Computed values

Calculations on ScCmO₄ [P4/mmm] with hybrid DFT (HSE06) yield a theoretical band gap in one spin channel of 4.83 eV.